Simulation summary

formula; symmetry; system; functional; remark; result
MnAuLi; I4mm; spins parallel; BLYP; -; magnetic moment 1.33 μB per atom
Au4CuIn; F-43m; -; MACE-MPA-0 (machine-learned potential); -; volume 19.8 Å³ per atom
ReSTe; F-43m, #216; +1% (111) biaxial strain; HSE06 hybrid DFT; -; computed smallest direct gap 1.010 eV
HgCaSr4; P4/mmm, #123; -; r2SCAN+D3(BJ); -; formation energy -0.19 eV per atom
SnInCu; R-3m, #166; -; SOGGA11; -; volume 22.7 Å³ per atom
AgAuLa2Si2; P-6m2, #187; -; vdW-DF-cx; -; density of states within about 0.2 eV of the Fermi level 0.556 states/eV per atom
Sn2GaAu2; Cmc21, #36; under uniaxial strain of +2.4% in the [010] direction; OFR2; -; computed band gap 0.00 eV
BaNaTeF; P4/nmm, #129; -; RS-DDH; -; computed smallest direct gap 3.968 eV
La4Os4AlGa; C2; -; HSE06 hybrid DFT; -; computed band gap 0.00 eV
WNb2VSe8; Pmm2, #25; -; OFR2; doubtful; magnetic moment 0.18 μB per atom
NiZn2Cu3Na3O6; P31m, #157; -; vdW-DF2; -; magnetic moment 0.13 μB per atom
Cs2ScAgH6; Fm-3m; -; HSE06 hybrid DFT; -; computed band gap 3.41 eV
ScTi2As; Cmcm; -; HSE06 hybrid DFT; -; volume 18.0 Å³ per atom
La3AsS3; P21/m, #11; +1.6% uniaxial deformation along [001], cell otherwise fixed; SCAN0; -; computed smallest direct gap 1.753 eV
SrGeBr6; Fm-3m, #225; -; evGW0@r2SCAN; -; computed band gap 3.02 eV
V5Cr3; P4/mmm; +2% uniaxial strain along [110]; rSCAN; -; "reflectance at 589 nm 58.17 %; refractive index at 589 nm 3.895; extinction coefficient at 589 nm 3.645; refractive index at 193 nm 0.589; extinction coefficient at 193 nm 2.385"